We ran r2SCAN+rVV10 on cinnabar-type HgSe (P3221) (temperature: 300) and found that its lattice thermal conductivity along the c axis at 300 K (BTE, r2SCAN) is 0.83 W/(m K). In the lab, HgSe (F-43m) shows a thermal conductivity of 0.01 W/(cm K) (300 K, lattice part).

We ran r2SCAN on triclinic Cs5TlSc2B4O12 (P1) (temperature: 300) and found that its lattice thermal conductivity along the c axis at 300 K (BTE, r2SCAN) is 0.41 W/(m K).

When orthorhombic ZrBaTe3 (Pnma) (temperature: 300) is calculated with r2SCAN+rVV10, the lattice thermal conductivity along the c axis at 300 K (BTE, r2SCAN) is 0.97 W/(m K).

When alpha-GeTe (R3m) (temperature: 300) is calculated with r2SCAN+rVV10, the lattice thermal conductivity along the c axis at 300 K (BTE, r2SCAN) is 2.74 W/(m K). Experiment gives it a thermal conductivity of 8 W/(m K) (rhombohedral, 300 K, total, p-type with high carrier concentration).